Simulation summary

## Ca$_2$O$_8$Ti$_3$ (space group C2/m, no. 12), $\mathrm{Va_{Ca}}$ center, in the growth that favours it most
r²SCAN with HSE06 band edges results
remark: further charges may be stable
E$_{form}$ (E$_F$ at midgap): 2.11 eV

## Bi2Ti4O11 (space group C2/m), Ti vacancy, site 4i at 0.12 0 0.53, in the growth that favours it most
r²SCAN with HSE06 band edges results
remark: By its imaginary polar vibration the perfect crystal would distort at 0 K, and these numbers are for the undistorted form
E$_{form}$ (E$_F$ at midgap): 2.41 eV